At the HSE06 on r2SCAN geometries level, an O atom (bonded to 1 In and 2 Ga; 2.98 Å from the defect) at an O vacancy holding two H (charge 0; as two H on metals; the missing O was bonded to 1 In, 1 Ga and 1 Zn; nearest metals Ga at 2.0 Å, Zn at 2.2 Å, In at 2.2 Å, Ga at 3.0 Å and Zn at 3.7 Å) in low-density a-InGaZnO₄ (ρ = 4.75 g/cm³) (remark: such values missed their lab check; a learned potential made the glass) shows a ¹⁷O C_Q of 5.23 MHz.